formula; space group; method; result
Mg₃Cu₃Ga₈; Immm, #71; r²SCAN; "elastic constant (C11) 149 GPa; elastic constant (C12) 63.0 GPa; elastic constant (C13) 42.1 GPa; elastic constant (C22) 137 GPa; elastic constant (C23) 35.9 GPa; elastic constant (C33) 142 GPa"
Zr₂RuCu; P4/mmm, #123; r²SCAN; "field gradient Vzz (Zr) 4.88 ×10²¹ V/m²; field gradient's asymmetry (Zr) 0.65; quadrupole coupling size (Zr) 20.8 MHz; highest NQR line (Zr) 5.82 MHz; field gradient Vzz (Ru) -1.16 ×10²¹ V/m²; field gradient's asymmetry (Ru) 0.00"
Ti2RhPdAl2; P-6m2; r²SCAN; "electrons per atom (filled shells, Ti 3d) 2.9; band centre from the Fermi level (filled shells, Ti 3d) -1.81 eV; electrons per atom (filled shells, Rh 4d) 8.4; band centre from the Fermi level (filled shells, Rh 4d) -3.12 eV; electrons per atom (filled shells, Pd 4d) 9.3; band centre from the Fermi level (filled shells, Pd 4d) -4.17 eV"
Tl4PdP2S8; P-1; r2SCAN+rVV10; "electrons per atom (filled shells, Tl 6s) 1.9; band centre from the valence band top (filled shells, Tl 6s) -3.99 eV; electrons per atom (filled shells, Tl 6p) 0.9; electrons per atom (filled shells, Pd 4d) 8.9; band centre from the valence band top (filled shells, Pd 4d) -2.57 eV; electrons per atom (filled shells, P 3p) 2.8"